| Formula | Symmetry | Functional | ΔHf [eV atom⁻¹] |
|---|---|---|---|
| Tl₃NiO₆ | Cmc2₁ | r2SCAN+U | -0.77 |